| Compound | Space group | Theory | n | Optical anisotropy Δn | lab value |
|---|---|---|---|---|---|
| Zr2MgCaN4 | R-3m, no. 166 | PBEsol, of the electrons alone, at long wavelengths | 3.106 | 0.395 | - |
| matlockite-type lanthanum oxide chloride | - | r2SCAN, of the electrons alone, at long wavelengths | 2.010 | 0.059 | - |
| GaCsO2 | Cmc2_1, no. 36 | r2SCAN, of the electrons alone, at long wavelengths | 1.677 | 0.058 | - |
| ordered Hf0.75Ti0.25O2 | I-42m, no. 121 | r2SCAN, of the electrons alone, at long wavelengths | 2.235 | 0.130 | - |
| M-Nb2O5 | I4/mmm | r2SCAN, of the electrons alone, at long wavelengths | 2.192 | 0.122 | Nb2O5 (B, C2/c): refractive index 2.64 (at 632.8 nm) |
| C2HN3 | Cc, no. 9 | r2SCAN, of the electrons alone, at long wavelengths | 2.193 | 0.026 | - |
| GaPO4 | Pnma | r2SCAN, of the electrons alone, at long wavelengths | 1.730 | 0.035 | GaPO4 (quartz type, P3121): refractive index 1.603 (at 589 nm) |
| CsLaF4 | P4/mmm | r2SCAN, of the electrons alone, at long wavelengths | 1.532 | 0.016 | - |
| rubidium silicate | Cmcm, no. 63 | r2SCAN, of the electrons alone, at long wavelengths | 1.576 | 0.031 | - |
| BiCd2VO6 | Cmc21 | r2SCAN, of the electrons alone, at long wavelengths | 2.164 | 0.149 | - |
| K8Cr4UO24N2 | P-1, no. 2 | r2SCAN, of the electrons alone, at long wavelengths | 1.662 | 0.117 | - |
| potassium lutetium tetrafluoride | Pmma, no. 51 | r2SCAN, of the electrons alone, at long wavelengths | 1.430 | 0.010 | - |
| HfTiO4 | P2/c | r2SCAN, of the electrons alone, at long wavelengths | 2.321 | 0.137 | HfTiO4 (orthorhombic, Pbcn): refractive index 2.08 (film, at 550 nm, as deposited, XPS Hf:Ti 0.48:0.52) |
| Ti2MgCaO6 | P2_1/m, no. 11 | r2SCAN, of the electrons alone, at long wavelengths | 2.374 | 0.052 | - |
| Li2(NH3)CN2 | P1 | r2SCAN, of the electrons alone, at long wavelengths | 1.559 | 0.256 | - |
| Pb2B2O5 | C2/c, no. 15 | r2SCAN, of the electrons alone, at long wavelengths | 2.030 | 0.154 | - |
| Mg8Ca13Te7O42 | R3, no. 146 | r2SCAN, of the electrons alone, at long wavelengths | 1.853 | 0.005 | - |
| BaSiN2 | I-42d, no. 122 | r2SCAN, of the electrons alone, at long wavelengths | 2.367 | 0.090 | - |
| calcium titanium trioxide | R3c, no. 161 | r2SCAN, of the electrons alone, at long wavelengths | 2.286 | 0.088 | CaTiO3 (perovskite, Pnma): refractive index 2.38 (at 589 nm, mean index), size of the birefringence 0.017 (at 589 nm) |
| zinc(II) selenocyanate | Fdd2, no. 43 | r2SCAN, of the electrons alone, at long wavelengths | 1.603 | 0.244 | - |
| Nd2Ti2O7 | P-1 | r2SCAN, of the electrons alone, at long wavelengths | 2.277 | 0.123 | - |
| digallium trisulfide | C2, no. 5 | PBEsol, of the electrons alone | 2.586 | 0.054 | Ga2S3 (β, monoclinic, Cc): size of the birefringence 0.0239 (single crystal) |
| ZrPdRa2O6 | Fm-3m, no. 225 | r2SCAN, of the electrons alone, at long wavelengths | 2.612 | 0.000 | - |
| tetragonal lead tungsten oxide | - | r2SCAN, of the electrons alone, at long wavelengths | 2.137 | 0.062 | refractive index 2.3 (single crystal), size of the birefringence 0.08 (stolzite, at 589 nm) |